## Al(CH$_3$)F$_2$(ads) → Al(CH$_3$)F(ads) + F(ads) on the Ru(0001) surface
rev-vdW-DF2 results
remark: this method puts whole depositions too far uphill
reaction energy with each species adsorbed separately: 0.73 eV